Crystal, Theory, Remark, Adsorption energy vs. the gas-phase atom in the incorporated or restructured geometry [eV]
a single Al adatom on Al(111) with Mn in a quarter of its top layer, PBEsol, "the same calculation in r2SCAN+rVV10 missed its lab check on metal adatoms; the added element's arrangement is assumed; one such structure, met by chance", -4.142
single Ta adatom on one-layer MoTe2, r2SCAN+rVV10, "this method missed its lab check on metal adatoms; may depend on the cell and k-mesh; one such structure, met by chance", -5.506
"Si/GaN(10-10) (single adatom, bare surface)", r2SCAN+rVV10, "not checked against measurements; a lower site may have been missed; one such structure, met by chance", -5.789
"isolated Ru_ad on Au(111) (biaxial tension, ε = 3%)", r2SCAN+rVV10, "this method missed its lab check on metal adatoms; one such structure, met by chance", -4.306
single Al adatom at a square-microfacet (A-type) step on the Mg(0001) surface, r2SCAN+rVV10, "this method missed its lab check on metal adatoms; one such structure, met by chance", -3.449
"Ti/anatase TiO2(101) (single adatom, bare surface)", r2SCAN+rVV10, "this method missed its lab check on metal adatoms; one such structure, met by chance", -6.313